Calculated properties

According to r2SCAN, the BaLaZn₂Ge₂ (10-10) surface [P-3m1, #164] (terminated by ZnGe over BaLa) has an E_vac − E_F of 4.18 eV.
According to r2SCAN, the ZrMo₂ Laves phase (111) surface (terminated by a half layer of Mo over Zr) has an E_vac − E_F of 3.09 eV.
According to r2SCAN+rVV10 with HSE06 band edges, Sn on Sb's site in AlSb [F-43m] (in the growth that favours it most) (remark: further charges may be stable) has an E_f(q = +1, E_F = E_VBM) of 1.18 eV, an E_f(q = 0, E_F = E_VBM) of 1.03 eV and an E_f(q = -1, E_F = E_VBM) of 1.32 eV.
According to r2SCAN with HSE06 band edges, a vanadium monovacancy (v_V) in CaBi₆V₄O₂₀ [P-1, #2] (2i site at (0.06, 0.27, 0.76), under the growth conditions most favorable for the defect) has a formation energy with the Fermi level at midgap of 3.47 eV.
At the r2SCAN with HSE06 band edges level, a Sn monovacancy (V_Sn) in Cu₂HgSnSeS₃ [Cm, #8] (remark: further charges may be stable) shows a number of unpaired electrons in the +1 charge state of 1 and a number of unpaired electrons in the -2 charge state of 0.00.
At the r2SCAN level, the La₃NbO₇ (011) surface [C222₁, #20] (terminated by O over O and O) shows a theoretical band gap at the surface of 3.31 eV.
According to r2SCAN with HSE06 band edges, Te on Sb's site in ZnSb2O4 [P42/mbc] (in the growth that favours it most) has a formation energy with the Fermi level at midgap of 1.12 eV.
At the r2SCAN+rVV10 level, the (001) surface of Sr10Bi4O3 [I4/mmm] (ending in SrBi over O) shows an E_vac − E_F of 2.24 eV.